Calculated properties

We ran TASK on interstitial C near the interface of SiO2 on the polar faces of 4H-SiC (0.6 Å into the amorphous SiO2 from interface 2, the C face, (000-1), of 4H-SiC against SiO2, bonded to 1 C + 2 O at charge +2, bonded to 1 C + 1 H + 1 O + 1 Si at charge -2) (remark: one site in one model; shallow levels aren't counted; includes a wider rearrangement of the stack) and found that its thermodynamically stable charge state with E_F at the 4H-SiC valence band maximum is 2 e and its stable charge state at the CBM of 4H-SiC is 0.00 e.